DFT results

Task: estimate the DFT-HSE06 result for substitutional Sr on the Hf site next to an O-site vacancy in hafnia (HfO₂) (space group Pca2₁) (charge +1, spin 1/2, on the O site with 3 Hf at a mean 2.10 Å, about C1 symmetry, nucleus: Hf with 7 O at 2.05 to 2.26 Å, 2.08 Å from the atom with the most spin) (remark: this charge is never the stable one; the electron may be partly the host's own; the isotropic part lacks core polarization).
Answer: principal ¹⁷⁷Hf hyperfine value (smallest in size) -21.1 MHz, principal ¹⁷⁷Hf hyperfine value (middle in size) -21.9 MHz and principal ¹⁷⁷Hf hyperfine value (largest in size) -23.5 MHz